Computed values

silicon-rich hydrogenated amorphous silicon nitride (SiN:H) with 13% H (modelled as Si52N56H16), reaction Si-Si + NH3 → Si-NH2 + H-Si of one molecule with one Si-Si bond, at one 2.37 Å bond picked for a low product, with the attacked Si bonded to 3 N and 1 Si, and the leaving Si to 3 N and 1 Si at angles of 98°, 98° and 117° to the bond, before the molecule comes | r²SCAN+rVV10 (remark: the glass is a bond-switching model) | Bader charge on Si at the site of attack: 2.43 e | Bader charge on the leaving Si atom: 2.12 e
La₂Si₂O₇ glass, reaction Si-O + CH3OH → Si-OCH3 + H-O of one molecule with one Si-O bond, at one 1.63 Å bond picked for a low transition state and for a low product, with the attacked Si bonded to 4 O, and the leaving O to 1 Si and 2 La at angles of 100° and 130° to the bond, with the molecule beside it, before it reacts | r²SCAN+rVV10 (remark: a learned potential made the glass; other bonds change too) | Bader charge on Si at the site of attack: 3.20 e | Bader charge on the leaving O atom: -1.55 e | Bader charge q of the O from the incoming molecule: -1.24 e | net Bader charge on the transferring H: 0.65 e
OSG (SiCOH) with one methyl group per Si atom (modeled as Si₂₂C₂₂O₃₃H₆₆), reaction Si-CH3 + HBr → Si-Br + CH4 of one molecule with one Si-CH3 bond, at one 1.84 Å bond picked as typical, with the attacked Si bonded to 3 O and 1 C, and the leaving C to 3 H and 1 Si at angles of 109°, 112° and 112° to the bond, in the product | r²SCAN+rVV10 (remark: the glass is a bond-switching model) | Bader charge on Si at the site of attack: 3.15 e | Bader charge q of the Br from the incoming molecule: -0.71 e
amorphous Si₄₀O₇₀ cell representing SiOₓ at x = 1.75, reaction Si-O + H2 → Si-H + H-O of one molecule with one Si-O bond, at one 1.63 Å bond picked for a low product, with the attacked Si bonded to 4 O, and the leaving O to 2 Si at an angle of 139° to the bond, with the molecule beside it, before it reacts | r²SCAN+rVV10 (remark: the glass is a bond-switching model) | Bader charge on Si at the site of attack: 3.26 e | Bader charge on the leaving O atom: -1.63 e | QTAIM charge of the molecule's attacking H atom: 0.01 e | net Bader charge on the transferring H: -0.01 e
amorphous SiOCN with 11% H (modelled as Si40O40N18C10H14), reaction Si-C + HCl → Si-Cl + H-C of one molecule with one Si-C bond, at one 1.88 Å bond picked as typical, with the attacked Si bonded to 2 O and 2 C, and the leaving C to 2 H and 2 Si at angles of 106°, 107° and 120° to the bond, with the molecule beside it, before it reacts | r²SCAN+rVV10 (remark: the glass is a bond-switching model) | Bader charge on Si at the site of attack: 3.00 e | Bader charge on the leaving C atom: -1.47 e | Bader charge q of the Cl from the incoming molecule: -0.44 e | net Bader charge on the transferring H: 0.41 e
a-Si:H with 10 at.% H (H₁₂Si₁₀₈ model), reaction Si-H + HCl → Si-Cl + H2 of one molecule with one Si-H bond, at one 1.5 Å bond picked for a low product, with the attacked Si bonded to 1 H and 3 Si, and the leaving H to 1 Si, in the product | r²SCAN+rVV10 (remark: a learned potential made the glass) | Bader charge on Si at the site of attack: 0.53 e | Bader charge q of the Cl from the incoming molecule: -0.77 e